LuAuGe (P63mc); r²SCAN with spin-orbit coupling; average spin splitting at the Fermi level (r2SCAN) 27 meV
BaPdSi (#198); r²SCAN with spin-orbit coupling; average spin splitting at the Fermi level (r2SCAN) 29 meV
YPtSi (I41md); r²SCAN with spin-orbit coupling; average spin splitting at the Fermi level (r2SCAN) 152 meV
Pd₂Bi₂Sb (#160); r²SCAN with spin-orbit coupling; average spin splitting at the Fermi level (r2SCAN) 176 meV
BaIrGeH (#156); r²SCAN with spin-orbit coupling; average spin splitting at the Fermi level (r2SCAN) 253 meV
half-Heusler ZrPdBi; r²SCAN with spin-orbit coupling; average spin splitting at the Fermi level (r2SCAN) 158 meV
CuPtTe3 (R3m); r²SCAN with spin-orbit coupling; average spin splitting at the Fermi level (r2SCAN) 78 meV
HgTaS2 (P-6m2); r²SCAN with spin-orbit coupling; average spin splitting at the Fermi level (r2SCAN) 142 meV